Simulation summary

Within r²SCAN+rVV10, the reaction Si-O + HBr → Si-Br + H-O of one molecule with one Si-O bond in BPSG (Si28B6P4O75 model, Si:B:P = 14:3:2) (representative scissile bond of 1.61 Å, attacked Si center 4-fold coordinated by O, departing O 2-fold by Si with a bond angle of 150°) (remark: the glass is a bond-switching model) is found to have a zero-point energy correction to the pre-reaction complex energy (relative to the free gas and the empty glass) of 0.05 eV and a ΔZPE of reaction (vs. free molecule + bare glass) of 0.14 eV.
An ordered monolayer of the phosphonic acid C10H6F17O3P (R-PO(OH)2 → RPO3* + H2, R = 1H,1H,2H,2H-perfluorodecyl) on clean Co(0001) was studied in rev-vdW-DF2 (remark: this kind of calculation missed its lab check), where its grafting density giving the lowest per-molecule energy (of 2.72, 3.17 and 3.81) equals 3.81 molecules/nm².
the aqueous conversion of [VO(HPO4)(H2O)4] (distorted octahedral, doublet, ligand bound by 1 phosphoryl O, protonated at phosphoryl O) to [VO(HPO4)(H2O)3] (octahedral, doublet, ligand bound by 2 phosphoryl O, protonated at phosphoryl O) (balanced by liquid water; ligand, in any protonation state: phosphate) was studied in PBE0-D3(BJ)/SMD//B3LYP-D4 with no outer waters (remark: not checked against measurements), where its ΔG°(25 °C) equals -1.1 kJ/mol.
the second transition state of Sc-O bond breaking during aqueous etching of Sc2O3 with HF (modeled by the ScCl2(H2O)-OSc(OH)2(H2O) cluster) (3 further explicit waters, etchant at 1 mol/L, a path on which the metal first binds the new group; at this point: Sc-O breaks) was studied in B3LYP-D4/C-PCM, where its length of the Sc–O bond to the leaving group equals 3.128 Å and its magnitude of the unstable-mode frequency equals 76 cm-1.
Within r²SCAN on HSE06 geometries, a Tc atom occupying a Si lattice site (TcSi) in β-Si3N4 (charge +2, spin 1/2, about Cs symmetry, nucleus: Si with 4 N at 1.71 to 1.78 Å, 3.05 Å from the atom with the most spin) is found to have a N↑ − N↓ in the atom's Voronoi cell of 0.011 electrons.
Within ωB97M-V//ωB97X-D3(BJ), the gas-phase dissociative ionization e⁻ + TeH(OtBu) → Te(OtBu)⁺ + H + 2 e⁻ (remark: not checked against measurements) is found to have a thermochemical threshold at 0 K of 10.53 eV.
an isolated slab with 6 metal-atom layers built from bulk P21/c HfO2 in the (111) orientation (2 substitutional Al (Hf site, central layers) and 1 V_O per 49 Å² supercell, clean slab) was studied in r²SCAN on r²SCAN+rVV10 geometries (remark: not checked against measurements), where its ΔE_sol vs. corundum and monoclinic HfO2 equals 1.568 eV per Al and its absolute change in vacuum-level offset upon doping equals 0.48 eV.
A Cl atom (in Cl3Ti; bonded to Ti, and to Ti of the surface; one of 3 alike) of the adsorbed product of the step TiCl4 → TiCl3* + Cl* on clean TiN(100) (surface coverage 0.86 nm⁻²) was studied in PBEsol ΔSCF on r²SCAN+rVV10 geometries (remark: not checked against measurements; not fully relaxed in its magnetic state; the product may have lower forms), where its Cl 2p3/2 binding energy shift relative to Cl bonded to Ti in gas-phase TiCl4 (work function of the adsorbate-free surface added) equals -3.80 eV.